At the DD-r²SCAN level, Hf on Al's site next to a vacancy of O in rhombohedral LaAlO3 (space group R-3c) (in its lowest form at each charge) (remark: rough, as the host's stress is far from linear; not checked against measurements) shows a rate of change with pressure of ET − EV for the (0/-1) level of 5 meV/GPa and a pressure coefficient of the energy separation from the (0/-1) level up to the CBM of -14 meV/GPa.